amorphous phase of In-Ga-Zn-O with 2:1:1 cation stoichiometry, In atom (bonded to 6 O; 3.27 Å from the defect) at interstitial H (charge +1; as a hydroxyl; nearest metals Zn at 2.5 Å, In at 2.5 Å, Ga at 2.7 Å, In at 2.7 Å and In at 2.9 Å)
functional: HSE06 on r²SCAN geometries
remark: such values missed their lab check, which had only other elements; a learned potential made the glass; includes a lasting rearrangement of the glass
quadrupole coupling C_Q of ¹¹⁵In: 126 MHz

gas-phase oxidative-addition pathway from PtCl2(CO)2 + HBr to PtHBrCl2(CO)2
functional: ωB97X-D3(BJ)
Br-H distance (broken bond, in the product): 2.85 Å
Br-H Mayer bond order (broken bond, in the product): 0.00
Pt-Br distance (new bond in the product): 2.45 Å
Pt-Br Mayer bond order (new bond in the product): 0.75
Pt-H distance (new bond in the product): 1.53 Å
Pt-H Mayer bond order (new bond in the product): 0.82